Calculated properties

formula & system & theory & remark & result \\
\hline
bare Cu(111) & reaction [C6H6N]* + AlEt3 → Et* + [C6H6N]AlEt2 (AlEt3 = triethylaluminium) at a full inhibitor layer of aniline (bound by aniline → C6H6N* + ½ H2; 5.4 per nm²), less one molecule per cell,, 1.48 nm² cell, gas at 10 Pa & transition-state theory on rev-vdW-DF2//r²SCAN+rVV10 & not checked against measurements; a lower path may exist; from a constrained structure, not a true saddle; with estimated vibrations & log10 of the rate constant of the reaction from the adsorbed state in s⁻¹ (250 °C) -13.4 \\
Ru(0001), with a quarter layer of O in hcp hollows (2×2) & reaction HfCp(NMe2)3 → Hf(C5H5)(NMe2)2* + NMe2* (HfCp(NMe2)3 = (cyclopentadienyl)tris(dimethylamido)hafnium), 1.01 nm² cell, gas at 10 Pa & transition-state theory on rev-vdW-DF2//r²SCAN+rVV10 & this method missed its lab check on sticking probabilities; crowded by its periodic images; the adsorbed molecule has a nearly broken bond & log10 of the rate constant of the reaction from the adsorbed state in s⁻¹ (250 °C) 9.8 \\
amorphous HfO2 film surface with an areal OH density of 6.7/nm² & reaction MoCl5 → MoCl4* + Cl* at a full inhibitor layer of acetylacetone (enol) (bound by Hacac + OH* → C5H7O2* + H2O; 3.3 per nm²), less one molecule per cell,, 1.19 nm² cell, gas at 10 Pa & transition-state theory on HSE06-D3(BJ)//r²SCAN+rVV10 & not checked against measurements; from a constrained structure, not a true saddle; one patch of a glass that a learned potential made; other bonds change too; the inhibitors move aside, over an unknown barrier; the top may be a constrained point on the way into the layer; with estimated vibrations & log10 of the reverse rate constant in s⁻¹ (400 °C) 1.6 \\
methylated a-SiO2 slab modeling SiOCH, bearing 2.8 Si-CH3 groups and 1.4 OH groups per nm² & reaction O-H* + Co(iPr-amd)2 → O-Co(iPr-amd)* + HiPr-amd (Co(iPr-amd)2 = bis(N,N'-diisopropylacetamidinato)cobalt) at a full inhibitor layer of (dimethylamino)trimethylsilane (bound by SiMe3(NMe2) + H* → SiC3H9* + C2H7N; 0.7 per nm²), 1.45 nm² cell & ωB97M-V//r²SCAN+rVV10 & not checked against measurements; from a constrained structure, not a true saddle; one patch of a glass that a learned potential made; the slab may have a lower form & transition-state energy (relative to the separated reactants) -0.59 eV; activation barrier (from the adsorbed state) 0.40 eV; shift of the transition-state energy by the inhibitor (inhibited less uninhibited surface, each at its best site) 0.42 eV \\